With PBEsol, we obtain for the point defect Cu(Sn) in SnGe6Se3Te4 (Cm, No. 8) (substituted fraction x = 1/4) a ΔE_sub of 0.94 eV. Calculations on CuFe2Ge2 (Pmma, No. 51) with r2SCAN yield a density of states within about 0.4 eV of the Fermi energy of 0.510 states/eV per atom, a spin polarization around the Fermi energy of -31.33 % and a maximum site-projected spin moment of 2.439 μB. Calculations on ScInS3 (Cmc21, No. 36) with HSE06+D3 yield a theoretical Eg of 2.82 eV. Calculations on the (1 1 0) facet of Pt4AgZn5 (P4/mmm, No. 123) (t_film = 8.0 Å) with PBEsol yield a density of states within about 0.2 eV of the Fermi energy of 0.388 states/eV per atom. As measured, TlFeSe2 (C2/m) has a band gap of 0.68 eV (electrical conductivity vs temperature). With HSE06, we obtain for TlFeSe2 (C2/m) (remark: not the ground state; doubtful) a theoretical Eg of 0.00 eV. Calculations on a sheet of Ga2SeS (Pm, No. 6) (layer number N = 1) with TASK yield a conduction band minimum below the vacuum level of 2.93 eV. With WC, we obtain for the point defect V(In)[0] (site 4 of 6) in In2NP (P3m1, No. 156) (36-atom host supercell) (remark: doubtful: the moment doesn't fit the electron count, so bands are partly filled on this k-mesh) a net magnetic moment of the simulation cell (spin only) of 1.585 μB and a maximum site-projected spin moment of 0.548 μB. With LDA, we obtain for the point defect Cu(Pd) in LaPdGa2Al4 (P4/mmm, No. 123) (substituted fraction x = 1/4) a density of states within about 0.4 eV of the Fermi energy of 0.245 states/eV per atom. Calculations on the (1 1 0) facet of Hf4NO (P21/c, No. 14) (t_film = 9.3 Å) with r2SCAN yield a specific surface energy of 2.37 J/m². Calculations on Fr2NiF4 (I4/mmm, No. 139) with HSE06 yield an enthalpy of formation of -2.49 eV/atom. Calculations on the (0 1 0) facet of Cd5ZnO6 (C2/m, No. 12) (t_film = 9.8 Å) with PBEsol+D3 (remark: doubtful: it includes the strain energy of another functional's geometry) yield a specific surface energy of 1.72 J/m². With TASK, we obtain for the (0 0 1) facet of NiHfAs2 (Pnma, No. 62) (t_film = 13.0 Å) an electron work function of 4.57 eV. With HISS, we obtain for a neutral Cu-on-Pd antisite (13-fold site) in Pd6Cu2Ge (P-62m) (27-atom cell) a density of states within about 0.4 eV of the Fermi energy of 0.271 states/eV per atom. With r2SCAN, we obtain for Te substituting for Bi in K2Ca2SbBi (P4mm) (1 in 4) (remark: doubtful: the moment doesn't fit the electron count, so bands are partly filled on this k-mesh) a theoretical largest spacing between adjacent energy levels near the Fermi level of 1.596 eV and a theoretical highest occupied to lowest unoccupied eigenvalue gap of 0.000 eV. With HSE06, we obtain for the (101) surface of Ta5Mo4 (I4/mmm) (12.1 Å film) (remark: doubtful: it includes the strain energy of another functional's geometry) a specific surface energy of 3.28 J/m². With r2SCAN+D3(BJ)-ATM, we obtain for the (11-20) facet of In4N3As (P3m1, No. 156) (t_film = 5.5 Å) a conduction band minimum below the vacuum level of 4.67 eV. With RPA@r2SCAN, we obtain for InGaAs2 (P4/mmm, No. 123) a mixing energy relative to InAs and GaAs in the Fm-3m structure of 46.62 meV per atom. With SOGGA, we obtain for the (110) surface of Y4RuNi3 (P4/mmm) (9.5 Å film) (remark: doubtful: it includes the strain energy of another functional's geometry) a specific surface energy of 1.44 J/m². Calculations on the (11-20) facet of scandium monotelluride (P63/mmc, No. 194) (t_film = 6.1 Å) with HISS yield an electron work function of 3.23 eV. Calculations on the (10-11) facet of Pt2PdIn4 (R-3m, No. 166) (t_film = 7.2 Å) with HSE06 (remark: doubtful: it includes the strain energy of another functional's geometry) yield a specific surface energy of 0.77 J/m². With PBEsol, we obtain for the point defect V(Y)[0] in YScInN3 (P2/m, No. 10) (24-atom host supercell) (remark: doubtful: the cell isn't fully relaxed) a net magnetic moment of the simulation cell (spin only) of 0.133 μB and a maximum site-projected spin moment of 0.073 μB. With optB86b-vdW, we obtain for the point defect Hf(Nb) in C15 NbCo2 (Fd-3m, No. 227) (substituted fraction x = 1/8) a density of states within about 0.4 eV of the Fermi energy of 1.592 states/eV per atom, a spin polarization around the Fermi energy of -7.72 %, a net magnetic moment of the simulation cell (spin only) of 4.848 μB and a maximum site-projected spin moment of 0.346 μB. Calculations on O substituting for C (next to 6 V) in Nb5V3C3N5 (P3m1) (16.7% O) with PBEsol yield a density of states within about 0.4 eV of the Fermi energy of 0.467 states/eV per atom. Calculations on the (110) surface of Ru4NiAl5 (P4/mmm) (8.4 Å film) with BEEF-vdW (remark: doubtful: it includes the strain energy of another functional's geometry) yield a specific surface energy of 2.22 J/m². Calculations on the (0 0 1) facet of Y3Cu4Si2 (C2/m, No. 12) (t_film = 15.3 Å) with PBEsol (remark: doubtful: the cells may differ in a second way, such as a distortion that only some of them made, so their differences needn't come from the stated change) yield a density of states within about 0.2 eV of the Fermi energy of 0.493 states/eV per atom. With PBEsol, we obtain for the (0 1 0) facet of Mg2CdO3 (Cc, No. 9) (t_film = 10.1 Å) a theoretical smallest direct gap of 1.879 eV. Calculations on a sheet of InGa3TeSe3 (Cm, No. 8) (layer number N = 1) with r2SCAN+D4 yield a me* of 0.17 m0. With r2SCAN+rVV10, we obtain for Cu substituting for Te in alpha-TeO2 (P41212) (1 in 16) a net magnetic moment of the simulation cell (spin only) of 0.980 μB and a maximum site-projected spin moment of 0.155 μB. Calculations on the (110) surface of CsPSSe2 (Immm) (5.7 Å film) with HISS yield a theoretical Eg of 3.16 eV. Calculations on Rb substituting for K in KHgC2N2I (Cmcm) (1 in 6) with PBEsol yield a theoretical largest spacing between adjacent energy levels near the Fermi level of 2.386 eV and a theoretical highest occupied to lowest unoccupied eigenvalue gap of 2.386 eV. Calculations on I substituting for Te (site 1 of 2) in Cd7S2Se3Te2 (Cm) (1 in 6) with PET-MAD-S 1.6 (machine-learned potential) yield a ΔE_sub of 0.04 eV. With r2SCAN, we obtain for the (110) surface of CsCl-type NpAs (Pm-3m) (7.3 Å film) (remark: doubtful: it includes the strain energy of another functional's geometry) a specific surface energy of 0.62 J/m².